When cubic perovskite PbMoO3 (at 2 GPa) is calculated with DFT (PBEsol) (remark: without LO-TO splitting), the highest optical phonon frequency at Γ is 599 cm-1. When Si3C2Ge (Cm) (-0.75% biaxial strain in the (001) plane) is calculated with GFN1-xTB (tight binding), the computed minimum direct energy gap is 0.750 eV. When Al5PAs2Sb2 (Cm) is calculated with DFT (PBE), the directional harmonic mean hole mass ⟨1/mh*⟩⁻¹ is 0.327 m_0. When Fe2CoNi (P4/mmm) (+2% biaxial strain in the (001) plane, other dimensions held) is calculated with DFT (PBEsol), the net magnetic moment μ is 1.95 μB per atom. We ran DFT (PBEsol) on PbSnMgS3 (lead tin magnesium sulfide) (I4mm) and found that its volume is 22.9 A^3/atom. When a sheet of CdI2 (cadmium iodide) is calculated with HSE06 hybrid DFT, the computed minimum direct energy gap is 3.745 eV. When V2WMoS8 (vanadium tungsten molybdenum sulfide) (P-6m2) (+1.5% biaxial strain in the (0001) plane, other dimensions held) is calculated with rev-vdW-DF2, the electronic density of states near the Fermi level (within about 0.4 eV) is 0.309 states/eV per atom, the spin polarisation near the Fermi level is -19.59 %, the largest single-site spin moment (m_max) is 0.695 μB, the total energy per atom referenced to zero strain is 5.809 meV/atom and the average in-plane normal stress (+ tensile, − compressive) is 3.650 GPa. We ran rVV10 on Ga3AlN4 (gallium aluminum nitride) (R-3m) (+1.5% biaxial strain in the (0001) plane, other dimensions held) and found that its electron effective mass m* is 0.24 m_0.